According to G0W0@ωB97X-D3(BJ)//ωB97X-D3(BJ), gaseous WCl5(NEt2) (name: pentachloro(diethylamido)tungsten) (remark: not checked against measurements) has an electron binding energy of occupied level 1, numbered downward from the highest with degenerate levels taken together of 9.9 eV, an electron binding energy of occupied level 2, numbered downward from the highest with degenerate levels taken together of 10.5 eV, an electron binding energy of occupied level 3, numbered downward from the highest with degenerate levels taken together of 11.1 eV, an electron binding energy of occupied level 4, numbered downward from the highest with degenerate levels taken together of 11.3 eV, an electron binding energy of occupied level 5, numbered downward from the highest with degenerate levels taken together of 12.2 eV and an electron binding energy of occupied level 6, numbered downward from the highest with degenerate levels taken together of 12.3 eV.